C₃HO₆Tb (space group No. 62) by r2SCAN+rVV10 (remark: 4f levels left out) => calculated minimum direct energy gap 3.72 eV
C₄H₇LiO₆ (space group No. 14) by HSE => calculated band gap including spin-orbit coupling 4.51 eV
CaLa2Co2 (space group Cmmm) by r²SCAN => incompressibility 25 GPa
Cl5 K3 Pd1 (space group No. 127) by r2SCAN+rVV10 => occupation n_3p per K atom 6.0, K 3p-band center vs. VBM (occupied states) -12.05 eV, occupation n_4d per Pd atom 8.8, Pd 4d-band center vs. VBM (occupied states) -1.68 eV, occupation n_3p per Cl atom 5.6, Cl 3p-band center vs. VBM (occupied states) -2.00 eV